Calculated properties

PBE+D3(BJ) run on NbS8VW2 (Pmm2, No. 25), (010)-plane biaxial strain: -0.8% finished: net magnetic moment = 0.1 μB/atom